## clean Cu(111) vs. amorphous SiO2 with 4.1 OH/nm², initial uptake of methoxo(methyl)bis(methylcyclopentadienyl)hafnium after the inhibitor acetic acid (100 Pa; a full layer wherever it stays), under 10 Pa of precursor
transition-state theory on rev-vdW-DF2//r2SCAN+rVV10 (no better than guessing on published processes) results
remark: this method missed its lab check on sticking probabilities; first steps on ideal surfaces, not a film's selectivity; one patch of a glass that a learned potential made; the limits are for a further step that takes 1 s or no time; the reference surface relaxed to a lower form; the slab has a lower form; this approach missed its lab check on selectivity; uptake on Cu(111) is rough; uptake on SiO2 may be too low
lower limit of the common logarithm of the Cu(111)-to-SiO2 uptake-rate ratio at 150 °C: -15.9
orders of magnitude by which uptake on Cu(111) is faster than on SiO2 at 150 °C, upper limit: -14.5